When FeCo₄Ni₃ (P4̄m2, no. 115) is calculated with PBE, the density of states within about 0.2 eV of the Fermi energy is 0.813 states/eV per atom, the near-EF spin polarization is -64.07 % and the largest single-site spin moment (m_max) is 2.675 μ_B. We ran r2SCAN on InAl₂Sb₃ (P3m1, no. 156) and found that its V/N is 31.3 Å³ per atom. We ran r2SCAN on Yb₂SO (P4/mmm, no. 123) (biaxially strained by -1% in the (001) plane) and found that its V/N is 17.4 Å³ per atom. When CdZn₅S₄Se₂ (P3m1, no. 156) (uniaxial strain ∥ [11̄00]: +0.8%) is calculated with PBE, the mh* (harmonic average over directions) is 0.350 mₑ, the strain energy Es is 0.263 meV per atom and the uniaxial stress σ (positive in tension) is 0.585 GPa.